Simulation summary

| Crystal | Symmetry | System | Functional | Mn–C separation in the most stable configuration found [Å] |
|---|---|---|---|---|
| Ir (iridium) | Fm-3m | interstitial C paired with Mn substituting for Ir, 108-atom host supercell | r2SCAN | 2.05 |